DFT results

When an Y dopant on a B site (YB) in zincblende BP (neutral, Y relaxed off-center) is calculated with r2SCAN meta-GGA, the d(Y–P) for the 3 closest P neighboring Y or its starting site is 2.42 angstrom, the Y–P stretching force constant for the 3 nearest P atoms among the neighbors of Y and of its initial site is 15.1 eV/Å², the d(Y–B) for the 3 closest B neighboring Y or its starting site is 2.65 angstrom, the Y–B stretching force constant for the 3 nearest B atoms among the neighbors of Y and of its initial site is 2.8 eV/Å², the 4th shortest Y···P contact distance among P atoms adjacent to Y or to its initial position is 2.76 angstrom and the Y–P stretching force constant for the 4th nearest P among the neighbors of Y and of its initial site is 5.7 eV/Å². When a Ru dopant on a Li site (RuLi) in ferroelectric LiO3Ta in R3c, rhombohedral is calculated with DD-RSH-CAM (remark: a further charge may be stable), the lowest stable net charge is -1 e. We ran r2SCAN on r2SCAN+rVV10 geometries on a Hf atom (in HfI3; bonded to 3 I, and to 3 N of the surface) of reacted HfI4 (split into HfI3 (on N) and I (on Si)) on amorphous Si3N4 with 4.3 NH2 and 4.3 NH per nm² (coverage 0.86 per nm²) (remark: one small patch, and a learned potential made the glass; the surface is metastable, as it has a lower form; other products may be lower) and found that its Hf Bader charge (ground state) is 2.23 e, its q_Bader(Hf) with the core hole (hole charge included) is 2.04 e and its gain in QTAIM electron population of the adsorbate due to the core hole (exaggerates the charge transfer) is 0.46. When the surface reaction [Al(CH3CH(CH2)CH3)Cl]_ad → [Al(CH3CH(CH2)CH3)]_ad + Cl_ad on γ-TiAl(110) terminated by Al is calculated with rev-vdW-DF2 (remark: this method missed its lab check), the activation energy (Ea) relative to the adsorbed reactant state is 0.16 eV. When a regular Si-Si bond with added NH near the interface of nitrided SiO2 on Si(001) (depth in Si = 1.2 Å, relative to interface 1) is calculated with HSE06 hybrid DFT (remark: one site in one model), the net spin moment of the cell at charge -2 is 0.00 μ_B. We ran PBEsol on HSE06 geometries on a C dopant on an O site (CO) in monoclinic Ga2O3 (charge +3, spin 1/2, on the O site with 3 Ga at a mean 1.91 Å, about C1 symmetry, nucleus: Ga with 4 O at 1.79 to 1.95 Å, 2.59 Å from the atom with the most spin) (remark: this charge is never the stable one; the isotropic part lacks core polarization) and found that its ⁶⁹Ga isotropic hyperfine coupling is 153 MHz and its anisotropic part (A∥ − a_iso)/2 of the ⁶⁹Ga hyperfine interaction is 7.01 MHz. We ran rev-vdW-DF2 on the reaction AlH2(N(CH3)2)* → AlH2* + N(CH3)2* on Al-terminated θ-CuAl2(001) (remark: this method missed its lab check) and found that its activation energy (Ea) relative to the adsorbed reactant state is 0.97 eV and its transition-state energy relative to the gas-phase reactant is -1.31 eV. When a Li dopant on an In site (LiIn) in bixbyite In2O3 (lowest-energy configuration for each charge state) is calculated with HSE06 hybrid DFT (remark: not checked against measurements), the change in defect formation energy at -1.5% volumetric strain under hydrostatic deformation, charge state 0 is -53 meV, the change in defect formation energy at +1.5% volumetric strain under hydrostatic deformation, charge state 0 is 38 meV, the strain-induced change in formation energy of the defect in charge state 0, most favourable orientation, (001) biaxial strain of -2% is -292 meV, the strain-induced change in formation energy of the defect in charge state 0, most favourable orientation, (001) biaxial strain of +2% is -92 meV, the E_form(ε = -1%) − E_form(ε = 0), uniaxial σ ∥ [110], q = 0, lowest-energy orientation is -97 meV and the E_form(ε = +1%) − E_form(ε = 0), uniaxial σ ∥ [110], q = 0, lowest-energy orientation is -12 meV. We ran r2SCAN meta-GGA on 90° Shockley partials in zinc telluride ZnTe in F-43m, cubic (Burgers vector 1/6⟨112⟩, line along ⟨110⟩, glide plane (111), core structure: glide set, unreconstructed, dipole array with cores 20 Å apart) (remark: not checked against measurements) and found that its average dislocation core energy of the Te-core and Zn-core dislocations, core cutoff radius b is 0.204 eV/Å, its average line energy of the Te- and Zn-terminated dislocation cores, sum of core, elastic strain and fault terms is 0.443 eV/Å, its prelogarithmic energy factor is 0.110 eV/Å and its excess volume per unit length, mean of the Te and Zn cores is 1.9 Å³/Å. When F atom adsorption on the (111) surface of Cu in Fm-3m, cubic (F in an fcc hollow at the {100}-microfaceted (A) step of unreconstructed (557), coordinated to 1 terrace Cu and 2 Cu at the base of the step, terrace width 12.4 Å, F spacing 7.6 Å along the step) is calculated with DFT (PBEsol), the z − z(unrelaxed step edge) is -0.53 angstrom, the lateral offset from the unrelaxed step edge toward the lower terrace is 2.34 angstrom and the shortest F-Cu interatomic distance is 2.05 angstrom. When a Ga atom (bonded to 4 O; 3.76 Å from the defect) at an O vacancy (charge 0; the missing O was bonded to 1 Ga and 2 Zn; nearest metals Ga at 1.4 Å, Zn at 1.8 Å, Ga at 2.9 Å, Zn at 3.1 Å and Ga at 3.8 Å) in amorphous InGaZnO4 of low density (5.53 g/cm³) is calculated with r2SCAN meta-GGA (remark: such values missed their lab check; a learned potential made the glass), the ⁷¹Ga quadrupole coupling constant (C_Q) is -14.0 MHz and the EFG asymmetry parameter η is 0.78. When SiFI2 adspecies on the Si termination of NiSi2(111) is calculated with RPBE//rev-vdW-DF2 (remark: the same calculation in rev-vdW-DF2 missed its lab check), the energy of formation from HF(g), SiH4(g), HI(g) and H2(g) is -2.54 eV. When AlH2(ads) on NiAl(110) with Al/Ni termination is calculated with rev-vdW-DF2 (remark: this method missed its lab check), the formation energy with respect to solid Al and gas-phase H2 is -0.63 eV. When a C atom (in C9H24HfN3; bonded to 2 H, N and C; one of 3 alike) of the adsorbed product of the step O-H* + Hf(NEtMe)4 → O-Hf(NEtMe)3* + HNEtMe on α-cristobalite SiO2(101) with 4.9 Q³ silanols/nm² (adsorbate coverage of 0.61 per nm²) is calculated with PBEsol ΔSCF on r2SCAN+rVV10 geometries (remark: not checked against measurements; the product may have lower forms), the C 1s chemical shift referenced to the carbon atom bonded to 2 H, N and C in the free tetrakis(ethylmethylamido)hafnium molecule is -0.02 eV. We ran rev-vdW-DF2 on the band of the bend of OH bonded to two Hf (the higher in wavenumber of 2 such; one mode per cell) at the reacting site before the step O-H* + SiMe2(NMe2)2 → O-SiMe2(NMe2)* + HNMe2 on hydroxylated m-HfO2(-111) (2.3 terminal OH and 2.3 μ-OH per nm²) (computational cell 1.3 nm² in area) (remark: such values missed their lab check in r2SCAN+rVV10) and found that its harmonic vibrational wavenumber ν̃ is 1080 cm⁻¹. We ran r2SCAN meta-GGA on β-Ga2O3 (C2/m) with Zr on 4.17% of the Ga sites (1.6×10²¹ cm⁻³) (periodic array of neutral dopants, site beside 6 O, at the undoped r2SCAN lattice, site symmetry m) (remark: not checked against measurements) and found that its shift of the Fermi level relative to the conduction band edge due to spin-orbit coupling (rigid-band undoped host, same electron count) is 0.000 eV.